{"formula": "bare CoSi2(111), ending in a Si-Co-Si trilayer", "case": "reaction BuSH → SBu* + H* (by S-H scission; BuSH = butanethiol), 1.10 nm² cell", "xc": "r2SCAN+rVV10", "S-H distance at the transition state (a bond that the reaction breaks) [Å]": 1.59, "lower bound on the transition state's imaginary frequency [cm-1]": 818, "zero-point correction to the transition-state energy (relative to the separated reactants) [eV]": -0.10}
{"formula": "α-cristobalite SiO2(101) with 4.9 F per nm²", "case": "ligand transfer F* + SiCl3(CH3) → Cl* + SiFCl2(CH3), which hands Cl to a top Si atom (originally bonded to 3 O and 1 F), 1.63 nm² cell", "xc": "transition-state theory on r2SCAN+rVV10", "remark": "this method missed its lab check on barriers", "log10 of the rate of crossing the barrier in s⁻¹ (from the gas at 1 Torr, per free site, 150 °C)": -20.3, "log10 of the rate of crossing the barrier in s⁻¹ (from the gas at 1 Torr, per free site, 250 °C)": -16.3, "log10 of the rate of crossing the barrier in s⁻¹ (from the gas at 1 Torr, per free site, 350 °C)": -13.6, "log10 of the rate constant of crossing the barrier in s⁻¹ (from the adsorbed state, 150 °C)": -12.9, "log10 of the rate constant of crossing the barrier in s⁻¹ (from the adsorbed state, 250 °C)": -8.2, "log10 of the rate constant of crossing the barrier in s⁻¹ (from the adsorbed state, 350 °C)": -5.1}
{"formula": "Al3Ta", "sg": "I4/mmm", "case": "vacancy on the Ta sublattice (V_Ta), Strukturbericht D0_22", "xc": "PBEsol + defect scattering theory", "remark": "not checked against measurements; only the initial slope, as a whole at.% may add far less; spin-orbit coupling would change it", "residual resistivity in the dilute limit (averaged over directions) [μΩ cm per at.%]": 73.4}
{"formula": "benzotriazole adsorbed on bare β-Mo2N(001)", "case": "adsorbed without dissociation, 0.69/nm²", "xc": "rev-vdW-DF2", "remark": "the same calculation in r2SCAN+rVV10 missed its lab check; the surface is metastable, as it has a lower form", "adsorption energy (negative if bound) [eV]": -2.81}